- tausonite (STO), cobalt interstitial defect (Co_i): DD-RSH-CAM (remark: a lower state may be missing; the carriers may be the host's own; a charge may not be stable; a further charge may be stable; this method missed its lab check) maximum stable charge state 5 e
- CuAu-ordered Ga0.5Al0.5As [P-4m2, #115], tungsten on the gallium site (WGa), ordered alloy: DFT-HSE06 maximum stable charge state 1 e
- wurtzite cadmium selenide [P6_3mc, #186], phosphorus on the selenium site (PSe): DD-RSH-CAM (remark: a charge may not be stable; a lower state may be missing; a further charge may be stable; this method missed its lab check) maximum stable charge state 5 e
- tetragonal ordered Ge0.25Si0.75 [P-4m2, #115], sodium interstitial defect (Na_i), ordered alloy: DFT-HSE06 (remark: a lower state may be missing; this method missed its lab check) maximum stable charge state 1 e, minimum stable charge q_min 0.00 e
- monoclinic ordered Ga0.125Al0.875N [Cm, #8], tantalum on the gallium site (TaGa), ordered alloy: r2SCAN with HSE06 band edges maximum stable charge state 2 e, minimum stable charge q_min -1 e
- silicon (Si), substitutional antimony impurity (SbSi): DD-RSH-CAM (remark: a further charge may be stable; this method missed its lab check) maximum stable charge state 1 e, minimum stable charge q_min 0.00 e
- magnesia (MgO), hafnium on the magnesium site (HfMg): DD-RSH-CAM (remark: a further charge may be stable) maximum stable charge state 2 e, minimum stable charge q_min 0.00 e
- ZnInGaO4 [R3m], interstitial Mg: DFT-HSE06 (remark: a further charge may be stable; a lower state may be missing; this method missed its lab check) maximum stable charge state 2 e, minimum stable charge q_min 0.00 e